Computed values

- oxygen vacancy after NH addition in the near-interface region of an all-amorphous SiO2-on-InGaZnO4 stack (model #2), 1.3 angstroms inside the InGaZnO4 (amorphous) from interface 2: DFT (r2SCAN) (remark: one site in one model; one charge is only metastable; the glass itself may hold the carrier; the passivant doesn't stay bonded at the defect; the defect moves or rebonds away from this site; a nearby site is lower; a lower state of another sort isn't counted; includes a wider rearrangement of the stack; an unsure charge correction; the same calculation in HSE06 missed its lab check) E(+4/+3) − EV, with EV of amorphous InGaZnO4 1.93 eV